DFT results

Within DFT-LDA, a Cd atom occupying a Sc lattice site (site 3 of 4) in YSc4InN6 (P3m1, No. 156) (substitution level 1/12) (remark: doubtful: it includes the strain energy of another functional's geometry) is found to have a substitution energy of 6.3 eV.
A Ba atom occupying a Sr lattice site in SrY2O4 (Cmcm, No. 63) (substitution level 1/4) was studied in rev-vdW-DF2 (remark: doubtful: it includes the strain energy of another functional's geometry), where its substitution energy equals 0.6 eV.
Within WC, a Mg atom occupying a Mn lattice site in Mn2Co4AlGe (R-3m, No. 166) (substitution level 1/8) (remark: doubtful: it includes the strain energy of another functional's geometry) is found to have a substitution energy of 0.7 eV.
Within r2SCAN+SOC, a Zn atom occupying an Al lattice site in Al2C (P63/mmc, No. 194) (substitution level 1/36) is found to have a substitution energy of 1.2 eV.